First-principles data

Formula & Symmetry & Method & Calculated band gap [eV] \\
\hline
Ti6Bi2N & P-3m1 & HSE & 0.0 \\